Simulation summary

HSE06 on r2SCAN geometries gives an H atom (neighbours Zn at 1.54 Å (which has 3 O), Ga at 1.95 Å (5 O); nearest O at 2.40 and 2.52 Å) at an O vacancy holding one H (charge -1; as H on metal; the missing O was bonded to 2 Ga and 2 Zn; nearest metals Zn at 2.0 Å, Ga at 2.0 Å, Zn at 2.0 Å, Ga at 2.4 Å and Zn at 3.3 Å) in amorphous InGaZnO4 (remark: such values missed their lab check, which had only other elements; a learned potential made the glass; metals trap two of the electrons, and in HSE06 such forms are almost never as stable as charge +1) a C_Q (e²qQ/h) of ²H of 0.097 MHz and a quadrupole asymmetry parameter η of 0.02.